Calculated properties

Within DFT-r2SCAN, CuIr2B in Cmcm is found to have a volume of 11.8 Å³ per atom.
Within DFT-r2SCAN, Zn3Pd4Fe in P4/mmm is found to have a states at the Fermi level of 0.40 per eV per atom.
Bi2Mg2Eu in P-3m1 was studied in r2SCAN+rVV10 shifted to the HSE06 gap, where its refractive index at 589 nm (across c) equals 3.45 and its refractive index at 589 nm (along c) equals 3.65.
Within DFT-r2SCAN, Ni8Ga2Al in Immm is found to have a nearest neighbours (Ni–Ga) of 2.42 Å, a nearest neighbours (Ni–Al) of 2.47 Å and a nearest neighbours (Ni–Ni) of 2.47 Å.
Within DFT-r2SCAN, HfP2S6 in P42/m is found to have a field gradient Vzz (Hf) of 20.3 ×10²¹ V/m², a field gradient's asymmetry (Hf) of 0.00, a quadrupole coupling size (Hf) of 1651 MHz, a highest NQR line (Hf) of 354 MHz, a field gradient Vzz (P) of 1.15 ×10²¹ V/m² and a field gradient's asymmetry (P) of 0.21.
Within DFT-r2SCAN, ZnGeTeO6 in P-31c is found to have a gap slope with pressure of 40.6 meV/GPa, a calculated gap slope with log volume of -5.85 eV, a calculated least direct gap slope with log volume of -6.34 eV and a hydrostatic bulk modulus of 144 GPa.
Within r2SCAN+rVV10, C8H16N2O4 in P2_1/c is found to have a hole mass (along b) of 23 m_e, a hole mass (at 33° from the normal to the bc plane) of 31 m_e and a hole mass (at 14° from [10−1]) of 47 m_e.
GaRuNiHf in F-43m was studied in DFT-r2SCAN, where its reflectance (450 nm) equals 47 %, its reflectance (550 nm) equals 44 %, its reflectance (633 nm) equals 46 % and its reflectance (650 nm) equals 46 %.
Within DFT-r2SCAN, CrB-type manganese monoboride is found to have a log moment slope with log volume of 1.29 and a hydrostatic bulk modulus of 249 GPa.
NiAgCsF5 in Imma was studied in r2SCAN+U shifted to the HSE06 gap, where its refractive index at 589 nm (along a) equals 1.78, its refractive index at 589 nm (along b) equals 1.99 and its refractive index at 589 nm (along c) equals 2.11.
CH2N5Rb in Pnma was studied in r2SCAN+rVV10, where its electrons per atom (filled shells, H 1s) equals 0.5 and its band centre from the valence band top (filled shells, H 1s) equals -7.28 eV.
Within DFT-r2SCAN, Cu2LaCa in Amm2 is found to have a nearest neighbours (Cu–Cu) of 2.60 Å, a nearest neighbours (La–Cu) of 2.97 Å and a nearest neighbours (Ca–Cu) of 2.98 Å.